Simulation summary

formula & method & remark & segregation energy (from the like site 5.7 Å deep, negative if this site is favored) [eV] \\
\hline
Sc in place of one Al atom 2.9 Å below the Al-terminated NiAl(100) surface & r2SCAN+rVV10 on rescaled rev-vdW-DF2 geometries & the same calculation in rev-vdW-DF2 missed its lab check on pure metals & -0.26 \\